Calculated properties

Crystal	System	Theory	HOMO energy [eV]	LUMO level (possibly a diffuse orbital) [eV]	Continuum-model energy of solvation [kJ mol⁻¹]	μ (center-of-mass origin) [D]
[RuO2(H2O)4]2+ (solvent: water)	six-coordinate octahedral, total spin 1	ωB97M-V/SMD//B3LYP-D4 with no outer waters	-11.334	-2.818	-1063.4	14.30
[Hf(HPO4)(OH)3(H2O)2]⁻ anion in water	distorted octahedral, singlet, ligand bound by 1 phosphoryl O, protonated at phosphoryl O; ligand, in any protonation state: phosphate	ωB97M-V/SMD//B3LYP-D4 with no outer waters	-9.945	0.719	-349.9	10.07
aqueous [SiO2(C6H5O)(OH)]²⁻ ion	tetrahedral, singlet, ligand bound by 1 phenolic O; ligand, in any protonation state: phenolate	ωB97M-V/SMD//B3LYP-D4 with no outer waters	-8.163	0.990	-936.8	20.87
[MoCl4(H2O)2]⁻ anion in water	six-coordinate octahedral, total spin 3/2	ωB97M-V/SMD//B3LYP-D4 with no outer waters	-7.992	0.544	-306.6	15.50
[ZrCl(OH)2(H2O)3]⁺ dissolved in water	distorted octahedral structure, 2S + 1 = 1	ωB97M-V/SMD//B3LYP-D4 with no outer waters	-10.741	0.392	-426.3	18.37
[GaF3(OH)(H2O)2]⁻ anion in water	singlet state, octahedral geometry	ωB97M-V/SMD//B3LYP-D4 with no outer waters	-10.391	0.571	-387.2	13.05
[Ca(OH)(H2O)6]⁺ dissolved in water	capped trigonal prismatic, singlet	ωB97M-V/SMD//B3LYP-D4 with no outer waters	-9.989	0.395	-345.9	10.75
aqueous [Ru(C6H5O3)(H2O)4]²⁺	octahedral, doublet, ligand bound by 1 carbonyl O and 1 phenolic O; ligand, in any protonation state: maltolate	ωB97M-V/SMD//B3LYP-D4 with no outer waters	-8.821	-1.199	-817.9	10.28
[MoO2Cl2(OH)(H2O)]⁻ anion in water	distorted octahedral structure, 2S + 1 = 1	ωB97M-V/SMD//B3LYP-D4 with no outer waters	-9.751	-0.392	-243.2	5.11
[TeCl5]⁻ anion in water	distorted square pyramidal, S = 0	ωB97M-V/SMD//B3LYP-D4 with no outer waters	-9.305	-1.157	-179.4	1.04
[Sn(NH3)(H2O)5]2+ (solvent: water)	distorted pentagonal pyramidal, singlet	ωB97M-V/SMD//B3LYP-D4 with no outer waters	-9.780	0.527	-870.4	4.89